Calculated properties

- a-InGaZnO (In:Ga:Zn = 2:3:1), O atom (bonded to 2 In and 1 Zn; to 2 In, 1 Ga and 1 Zn without the defect; 2.61 Å from the defect) at an O vacancy holding one H (charge -1; as H on metal; the missing O was bonded to 2 In, 1 Ga and 1 Zn; nearest metals In at 1.5 Å, In at 1.8 Å, In at 2.6 Å, In at 2.8 Å and Ga at 3.4 Å): DFT-r2SCAN (remark: not checked against measurements; a learned potential made the glass; metals trap two of the electrons, and in HSE06 such forms are almost never as stable as charge +1; without the cell's charged background, about 0.2 eV higher per unit of positive charge; with the core hole its sign may differ) initial-state O 1s binding-energy shift (relative to its element's mean in the defect-free film) -0.55 eV, initial-state O 1s binding-energy shift (relative to the same atom without the defect) -0.49 eV